compound & symmetry & system & method & remark & result \\
\hline
amorphous SiO2 with 4.1 OH per nm² & - & O atom (in a molecule with no bond to the surface; bonded to H and C; donating an H bond to O) of intact adsorbed acetylacetone (enol), coverage 0.69 per nm² & r²SCAN on r²SCAN+rVV10 geometries & one small patch, and a learned potential made the glass; the surface is metastable, as it has a lower form & atoms-in-molecules (AIM) charge on O in the ground state -1.25 e; Bader charge of O with the core hole (hole charge included) -0.74 e; change in adsorbate Bader electron population from the ground state to the core-hole state (overestimates electron transfer) 0.07 \\
c-In$_{2}$O$_{3}$ & - & nitrogen at the oxygen position neighboring silicon at the indium position, charge 0, on the In site with 6 O at 2.13 to 2.23 Å & r²SCAN & - & mean QTAIM charge q(O) of 3 atoms 3.6 Å from the centre of the defect -1.29 e; mean QTAIM charge q(O) of 2 atoms 3.7 Å from the centre of the defect -1.28 e; Q_In (Bader, single atom at r = 3.8 Å from the defect centre) 1.91 e; Q_In (Bader, single atom at r = 3.9 Å from the defect centre) 1.91 e; Q_O (Bader, single atom at r = 4.2 Å from the defect centre) -1.27 e; Q_O (Bader, single atom at r = 4.8 Å from the defect centre) -1.27 e \\
hydroxyl-covered monoclinic HfO$_{2}$($\bar{1}$11) with OH densities of 2.3 nm⁻² (terminal) and 2.3 nm⁻² (bridging) & - & surface O atom (bonded to 2 Hf, and to Hf of the adsorbate; 0.6 Å below the adsorbate-free surface's top heavy atom) beside the adsorbed product of the step O-H* + O-Hf(OH)3* → (O)2Hf(OH)2* + H2O (earlier: HfCl4 binds at O-H and loses Cl as HCl, then H2O replaces the grafted group's Cl with OH, releasing HCl (three times)), coverage 0.76 per nm² & r²SCAN on r²SCAN+rVV10 geometries & the product may have lower forms & atoms-in-molecules (AIM) charge on O in the ground state -1.27 e; Bader charge of O with the core hole (hole charge included) -0.76 e \\
rutile GeO$_{2}$ & P4$_{2}$/mnm, tetragonal & silicon at the germanium position neighboring a vacant oxygen site, charge 0, atom: O with 1 Si at 1.67 Å and 2 Ge at 1.90 Å, 1.7 Å from the defect & r²SCAN & the vacancy's electrons may be shared out unevenly & QTAIM atomic charge of O in the ground state -1.45 e; change in O Bader charge relative to the perfect crystal -0.16 e \\
monoclinic ZrO2 & P21/c & interstitial N, charge +1 & r²SCAN & - & mean QTAIM charge q(O) of 2 atoms 1.5 Å from the centre of the defect -0.95 e; Q_Zr (Bader, single atom at r = 2.2 Å from the defect centre) 2.58 e; Q_O (Bader, single atom at r = 2.4 Å from the defect centre) -1.27 e; Q_Zr (Bader, single atom at r = 2.5 Å from the defect centre) 2.67 e; Q_O (Bader, single atom at r = 2.5 Å from the defect centre) -1.28 e; Q_O (Bader, single atom at r = 2.7 Å from the defect centre) -1.34 e \\
bare Si(100) in the p(2×2) buckled-dimer reconstruction & - & O atom (bonded to C; one of 2 alike) of intact adsorbed CoCp(CO)2, coverage 0.85 per nm² & r²SCAN on r²SCAN+rVV10 geometries & partly dissociated, with a bond stretched by over 18%; less sure, as electrons probably drifted into a level that the hole pulls down & Bader charge of O with the core hole (hole charge included) -0.69 e; change in adsorbate Bader electron population from the ground state to the core-hole state (overestimates electron transfer) 0.37 \\
monoclinic HfO$_{2}$(010) sandwiched between TiN(001) electrodes & - & O atom (bonded to 3 Hf at 2.06 to 2.25 Å and 1 La at 2.38 Å; bonded to the added La; 4.4 Å into the monoclinic HfO2(010) from the electrode's outer plane) at La on Hf's site (2.8 Å into the monoclinic HfO2(010) from the electrode's outer plane) in a stack & r²SCAN & one small model of the interface; the stack has a lower, rebuilt form & oxygen net charge from Bader partitioning of the ground-state density -1.34 e; number of electrons gained by the core-ionized atom in bands within ~1 eV of E$_{F}$ 0.00 \\
beta-Ga$_{2}$O$_{3}$ & C2/m, monoclinic & vanadium at the gallium position, charge +2, on the Ga site with 4 O at 1.84 to 1.87 Å, atom: O with 1 V at 1.73 Å and 2 Ga at 1.93 to 2.12 Å, 1.7 Å from the defect & r²SCAN & - & QTAIM atomic charge of O in the ground state -1.10 e; change in O Bader charge relative to the perfect crystal 0.20 e \\
amorphous InGaZnO4 with 6.9 OH per nm² & - & surface O atom (bonded to Ga and In, and to Ti of the adsorbate; 0.4 Å below the adsorbate-free surface's top heavy atom) beside the adsorbed product of the step O-H* + Ti(NMe2)4 → O-Ti(NMe2)3* + HNMe2, coverage 0.86 per nm² & r²SCAN on r²SCAN+rVV10 geometries & one small patch, and a learned potential made the glass; the surface is metastable, as it has a lower form; the product may have lower forms & atoms-in-molecules (AIM) charge on O in the ground state -1.24 e; Bader charge of O with the core hole (hole charge included) -0.78 e \\
a-Si$_{3}$N$_{4}$ surface at coverages of 4.3 nm⁻² for NH$_{2}$ and 4.3 nm⁻² for NH & - & O atom (in O2; bonded to O, and to N of the surface) of reacted O2 (split into O (on N) and O (on Si)), coverage 0.86 per nm² & r²SCAN on r²SCAN+rVV10 geometries & one small patch, and a learned potential made the glass; the surface is metastable, as it has a lower form; other products may be lower & atoms-in-molecules (AIM) charge on O in the ground state -0.28 e \\
α-Al$_{2}$O$_{3}$ & - & nitrogen at the oxygen position neighboring a vacant oxygen site, charge +3, atom: O with 1 N at 1.56 Å and 2 Al at 1.88 Å, 1.6 Å from the defect & r²SCAN & - & QTAIM atomic charge of O in the ground state -1.13 e; change in O Bader charge relative to the perfect crystal 0.54 e \\
monoclinic ordered Hf$_{0.5}$Zr$_{0.5}$O$_{2}$ & Pc, monoclinic & germanium at the hafnium position, polar orthorhombic phase, Hf and Zr in alternate (001) planes, charge 0, atom: O with 1 Ge at 1.86 Å, 1 Hf at 2.22 Å and 1 Zr at 2.26 Å, 1.9 Å from the defect & r²SCAN & - & QTAIM atomic charge of O in the ground state -1.32 e; change in O Bader charge relative to the perfect crystal 0.01 e \\